{"formula": "tetragonal LaY4Rh5", "sg": "P4/mmm", "xc": "DFT (r2SCAN)", "hyperbolic window width [eV]": 0.00, "average interband ε₂ between 800 and 2500 nm": 34}
{"formula": "rhombohedral CaMgAu4Sn2", "sg": "R-3m", "xc": "DFT (r2SCAN)", "hyperbolic window width [eV]": 0.00, "average interband ε₂ between 800 and 2500 nm": 60}
{"formula": "Cu2AuGa", "sg": "Pmmn", "xc": "DFT (r2SCAN)", "hyperbolic window width [eV]": 0.00, "average interband ε₂ between 800 and 2500 nm": 29}
{"formula": "tetragonal Mg8Sn", "sg": "I4/mmm", "xc": "DFT (r2SCAN)", "hyperbolic window width [eV]": 0.00, "average interband ε₂ between 800 and 2500 nm": 59}
{"formula": "rhombohedral BaCa2MgAg4", "sg": "R-3m", "xc": "DFT (r2SCAN)", "hyperbolic window width [eV]": 0.00, "average interband ε₂ between 800 and 2500 nm": 39}
{"formula": "MgAl", "sg": "P4/mmm", "xc": "DFT (r2SCAN)", "hyperbolic window width [eV]": 0.00, "average interband ε₂ between 800 and 2500 nm": 18}
{"formula": "monoclinic AgSn2SbSe4", "sg": "P2/m", "xc": "r2SCAN+rVV10", "hyperbolic window width [eV]": 0.00, "average interband ε₂ between 800 and 2500 nm": 40}
{"formula": "tetragonal Zr5BiP2", "sg": "I4/mcm", "xc": "DFT (r2SCAN)", "hyperbolic window width [eV]": 0.00, "average interband ε₂ between 800 and 2500 nm": 40}
{"formula": "hexagonal FeCoP", "sg": "P-62m", "xc": "DFT (r2SCAN)", "hyperbolic window width [eV]": 0.00, "average interband ε₂ between 800 and 2500 nm": 33}
{"formula": "orthorhombic V6W5Al", "sg": "Immm", "xc": "DFT (r2SCAN)", "hyperbolic window width [eV]": 0.00, "average interband ε₂ between 800 and 2500 nm": 61}
{"formula": "tetragonal Ni3Al2", "sg": "P4/mmm", "xc": "DFT (r2SCAN)", "hyperbolic window width [eV]": 0.00, "average interband ε₂ between 800 and 2500 nm": 31}
{"formula": "monoclinic AuSb", "sg": "Cm", "xc": "DFT (r2SCAN)", "hyperbolic window width [eV]": 0.00, "average interband ε₂ between 800 and 2500 nm": 87}
{"formula": "orthorhombic Mg5Ga", "sg": "Cmmm", "xc": "DFT (r2SCAN)", "hyperbolic window width [eV]": 0.00, "average interband ε₂ between 800 and 2500 nm": 61}
{"formula": "trigonal BiPdSe", "sg": "P3m1", "xc": "DFT (r2SCAN)", "hyperbolic window width [eV]": 0.00, "average interband ε₂ between 800 and 2500 nm": 29}
{"formula": "tetragonal La5Pd2Al", "sg": "I4/mcm", "xc": "DFT (r2SCAN)", "hyperbolic window width [eV]": 0.00, "average interband ε₂ between 800 and 2500 nm": 55}
{"formula": "monoclinic Mg2HfZr3N6", "sg": "C2/m", "xc": "DFT (r2SCAN)", "hyperbolic window width [eV]": 0.00, "average interband ε₂ between 800 and 2500 nm": 2.1}